Computed values

clean β-Si3N4(0001) surface, N atom (in C8H19N2Si; bonded to C and Si, and to Si of the surface; N-C 1.53 Å, N-Si 1.84 Å, N-surface Si 1.77 Å) of reacted SiH2(NHtBu)2 (split into C8H19N2Si (on N and Si), H (on Si) and 2 × H (on N)), coverage 0.67 per nm² | PBEsol ΔSCF on r²SCAN+rVV10 geometries (remark: not checked against measurements; the surface is metastable, as it has a lower form; other products may be lower) | core-level N 1s binding-energy shift (relative to N bonded to H, C and Si in gaseous SiH2(NHtBu)2) -0.19 eV